{"compound": "Ca7Pd8GaTe8O48", "space_group": "P1", "method": "r2SCAN", "bulk modulus K [GPa]": 112}
{"compound": "ZnTi6Sb", "space_group": "Pm-3", "method": "PBEsol", "bulk modulus K [GPa]": 124}
{"compound": "Cr3Ta2Si", "space_group": "P6_3/mmc", "method": "r2SCAN", "bulk modulus K [GPa]": 256}
{"compound": "FeTe2", "space_group": "Pa-3", "method": "r2SCAN", "bulk modulus K [GPa]": 35}
{"compound": "Ba7Sr8YO32", "space_group": "P1", "method": "r2SCAN", "bulk modulus K [GPa]": 76}
{"compound": "La3MgBi5", "space_group": "P63/mcm", "method": "r²SCAN+rVV10", "bulk modulus K [GPa]": 56}
{"compound": "Ru16MnBa7O48", "space_group": "P31m", "method": "r2SCAN", "bulk modulus K [GPa]": 80}
{"compound": "SnMgCe", "space_group": "Pnma", "method": "PBEsol", "bulk modulus K [GPa]": 54}